First-principles data

When the removal of one surface atom as GeCl(g) on Si0.5Ge0.5(100)-(2×1), with one Cl on each dimer atom, after adsorbing 19.6 O per nm² (1.23 nm² cell) is calculated with r2SCAN+rVV10 (remark: not checked against measurements; a rebuilt layer, which a real surface needn't reach; an upper bound; one random arrangement of the alloy), the energy of removal at the most favourable site found, using surface ligands where any are needed is 5.38 eV.

When the reaction GeH4(g) + Cl* → H* + GeH3Cl(g) (exchange with a surface group; the two bonds swap partners) at a surface Ge atom on chlorine-passivated germanium (110) surface (1.36 nm² slab cell) is calculated with RPBE//r2SCAN+rVV10 (remark: not checked against measurements; includes a rearrangement after desorption; includes the strain of a crowded layer), the E_a,overall incl. desorption (largest energy increase from any state to a later one) is 2.39 eV.

We ran rev-vdW-DF2//r2SCAN+rVV10 on the reaction RuCl2* + CO(g) → RuCl2(CO)* at the added Ru atom (originally bonded to 3 Ru) on Ru(0001) with an adatom (1.57 nm² cell) (remark: not checked against measurements; a state may be metastable; its electronic state is in doubt) and found that its ΔE of ligand uptake is -1.64 eV.

When the reaction AlClI2* → AlClI* + I* on Al/Sc-terminated Al3Sc(111) is calculated with rev-vdW-DF2, the stretched Al-I bond length in the TS geometry (bond breaking) is 3.40 Å, the absolute value of the transition-state imaginary frequency, frozen slab is 64 cm⁻¹, the q_Bader(ads) at the TS is -1.17 e and the ZPVE correction to the forward barrier height is -0.01 eV.

We ran DFT-r2SCAN on an O atom (bonded to 1 Ga and 2 Zn; 3.12 Å from the defect) at an O vacancy (charge 0; the missing O was bonded to 2 In, 1 Ga and 1 Zn; nearest metals In at 1.9 Å, In at 2.2 Å, Ga at 2.4 Å, Zn at 3.0 Å and Zn at 3.4 Å) in amorphous In-Ga-Zn-O (In:Ga:Zn = 2:1:3) (remark: not checked against measurements; a learned potential made the glass; includes a lasting rearrangement of the glass; with the core hole its sign may differ) and found that its O 1s binding energy shift without final-state effects, relative to the O average in the defect-free film is 0.10 eV and its initial-state O 1s core-level binding energy shift relative to the same atom in the defect-free structure is -0.08 eV.

We ran ωB97M-V/SMD//B3LYP-D4 on the reaction Si(OH)3-SiH3 + OH⁻ (Si-Si cleavage, aqueous, Si cluster model) (with 2 extra explicit water molecules and 1 M etchant, via an associative route) (remark: this method missed its lab check) and found that its gas-phase electronic contribution to the activation free energy at 25 °C is 26.5 kJ mol⁻¹, its continuum solvation component of the Gibbs free energy barrier at 25 °C is 15.1 kJ mol⁻¹, its ΔZPE‡ at 25 °C is -0.9 kJ mol⁻¹, its finite-temperature enthalpy correction to the Gibbs free energy barrier (without ZPVE) at 25 °C is -3.3 kJ mol⁻¹ and its −TΔS contribution to ΔG‡ at 25 °C is 8.4 kJ mol⁻¹.

We ran optB88-vdW//r2SCAN+rVV10 on the reaction CH3SO3* → CH3* + SO2* + O* at a full inhibitor layer of methanesulfonic acid (bound by MeSO3H → CH3SO3* + ½ H2; 6.1 per nm²) on clean (110) surface of tungsten (lateral cell area: 1.48 nm²) (remark: r2SCAN+rVV10 missed its lab check on layers' densities and losses; other bonds change too; the products may lie far above their lowest places) and found that its reaction energy to the adsorbed products is 0.97 eV.

When the Al vacancy on the Al-terminated (112) surface of I4/mmm Al4Ca (most stable bulk-truncated termination) is calculated with DFT-r2SCAN (remark: this method missed its lab check on pure metals' adatoms; uses lower magnetic states in which it wasn't relaxed), the E_m (∥ [-110]) is 1.01 eV and the E_f + E_m, diffusion ∥ [-110], stoichiometric, 300 °C is 1.88 eV.